Calculated properties

Calculations on Ga2TeSe in P3m1 with r2SCAN+D3(BJ) yield a hole effective mass m_h* harmonically averaged over directions of 0.249 m_e.